Q: What does strained cells' levels (r2SCAN, without spin-orbit coupling) give for Ag2GeMgTe4 (#121)?
A: The deformation potential constant E_1 for electrons is 3.7 eV.

Q: What does strained cells' levels (r2SCAN, without spin-orbit coupling) give for ordered Ga0.5Al0.5Sb (#122) (temperature: 900, bands: hse06, carriers: electrons, doping: 19)?
A: The deformation potential constant E_1 for electrons is 3.2 eV.

Q: What does strained cells' levels (r2SCAN, without spin-orbit coupling) give for Mg3HgTe4 (R3m) (temperature: 300, bands: hse06, carriers: electrons, doping: 19)?
A: The deformation potential constant E_1 for electrons is 3.7 eV.

Q: What does strained cells' levels (r2SCAN, without spin-orbit coupling) give for Cu2GeSe4Sr (#40)?
A: The deformation potential constant E_1 for electrons is 1.6 eV.

Task: estimate the strained cells' levels (r2SCAN, without spin-orbit coupling) result for As3LaZn3 (#62).
Answer: deformation potential constant E_1 for electrons 1.2 eV

Q: What does strained cells' levels (r2SCAN, without spin-orbit coupling) give for ordered Mg0.8Zn0.2Se (#160)?
A: The deformation potential constant E_1 for electrons is 3.2 eV.

Task: estimate the strained cells' levels (r2SCAN, without spin-orbit coupling) result for CdHg2MgS4 (#121).
Answer: deformation potential constant E_1 for electrons 3.7 eV

Q: What does strained cells' levels (r2SCAN, without spin-orbit coupling) give for Bi4CdSe7 (#11) (temperature: 900, bands: hse06, carriers: electrons, doping: 19)?
A: The deformation potential constant E_1 for electrons is 3.6 eV.

Q: What does strained cells' levels (r2SCAN, without spin-orbit coupling) give for AlSe (P63/mmc)?
A: The deformation potential constant E_1 for electrons is 2.9 eV.

Q: What does strained cells' levels (r2SCAN, without spin-orbit coupling) give for AsInSeZn (#160)?
A: The deformation potential constant E_1 for electrons is 5.5 eV.

Task: estimate the strained cells' levels (r2SCAN, without spin-orbit coupling) result for Rh2S3Sn3 (#148).
Answer: deformation potential constant E_1 for electrons 3.1 eV

Task: estimate the strained cells' levels (r2SCAN, without spin-orbit coupling) result for (C5H5NBr)(BF4) (C2/c).
Answer: deformation potential constant E_1 for electrons 0.8 eV